Within r²SCAN ΔSCF on HSE06 geometries, a Si atom (bonded to 1 O at 1.66 Å and 3 Si at 2.35 to 2.39 Å; 5.2 Å from the defect's centre; 1.0 Å into the Si from the interface) at interstitial H (charge -1; 1.3 Å into the amorphous SiO2 from the interface) in a stack of SiO2 on Si(110) (remark: atoms' shifts narrowly missed their lab check; one small model of the interface; the frozen core made Si's shifts 12% too large in test molecules) is found to have a change in the same atom's Si 2p binding energy on introducing the defect of -0.23 eV.

Within PBEsol ΔSCF on HSE06 geometries, a Si atom (bonded to 2 N at 1.78 to 1.82 Å and 2 C at 1.92 to 1.95 Å; 2.5 Å from the defect's centre; 1.3 Å into the 4H-SiC from the interface at the C face (000-1) of 4H-SiC) at an O vacancy (charge 0; 0.6 Å into the amorphous SiO2 from the interface at the C face (000-1) of 4H-SiC) in a stack of nitrided SiO₂ on the 4H-SiC{0001} faces (remark: atoms' shifts narrowly missed their lab check; one small model of the interface; a lower structure may be missing; the frozen core made Si's shifts 12% too large in test molecules) is found to have a ΔBE(Si 2p) vs. the interior average of defect-free 4H-SiC of 1.22 eV, an initial-state part of ΔEB(Si 2p) w.r.t. the mean EB of interior sites in 4H-SiC with the defect absent of 1.02 eV and a final-state contribution to the Si 2p core-level shift relative to the mean line inside defect-free 4H-SiC of 0.20 eV.